{"formula": "anticotunnite dicesium selenide", "xc": "r2SCAN+rVV10", "stiffness matrix element C44 [GPa]": 6.0, "stiffness matrix element C55 [GPa]": 7.0, "stiffness matrix element C66 [GPa]": 8.2}
{"formula": "La2 Pd1 Sn8", "sg": "P4/mmm", "xc": "r²SCAN", "CIE L*": 87, "color coordinate a*": -1, "b* coordinate in CIELAB colour space": 5, "C*": 5}